{"formula": "La7ReBr12", "sg": "R-3", "xc": "r²SCAN+rVV10", "calculated band gap with spin-orbit coupling [eV]": 0.00}
{"formula": "monoclinic C8H18N4O4", "sg": "P2_1/c, No. 14", "xc": "r²SCAN+rVV10 shifted to the HSE06 gap", "refractive index at long wavelengths": 1.63, "electronic permittivity": 2.67, "refractive index at 589 nm": 1.66, "birefringence at long wavelengths": 0.206, "birefringence at 589 nm": 0.231, "Abbe number": 42}
{"formula": "Sc4Rh5Cu", "sg": "P4/mmm", "xc": "r2SCAN meta-GGA", "resistivity times mean free path along worst axis [×10⁻¹⁶ Ω m²]": 18.1}
{"formula": "tetragonal intermetallic Y2RuGa", "sg": "P4/mmm, No. 123", "xc": "r2SCAN meta-GGA", "remark": "metallic, and in good metals electrons carry most of the heat", "bulk over shear modulus": 2.00, "longitudinal sound speed [km/s]": 4.67, "transverse sound speed [km/s]": 2.56, "mean sound speed [km/s]": 2.85, "Debye temperature [K]": 307, "minimum lattice thermal conductivity [W/(m K)]": 0.71}